Simulation summary

Formula; Space group; Method; Modulus of rigidity (G) [GPa]; Tensile modulus [GPa]
trigonal manganous ferrite; P3m1; r2SCAN+U+rVV10; 41; 108
hexagonal PtCo₃; P-6m2; r2SCAN; 101; 263